First-principles data

When a single Ru adatom on Cu(111) with Zr in a quarter of its top layer is calculated with GGA-PBEsol (remark: the same calculation in r2SCAN+rVV10 missed its lab check on metal adatoms; the adatom is metastable, as it's lower once it enters or rearranges the surface; the added element's arrangement is assumed), the adsorption energy from the free atom (negative if bound) is -6.050 eV.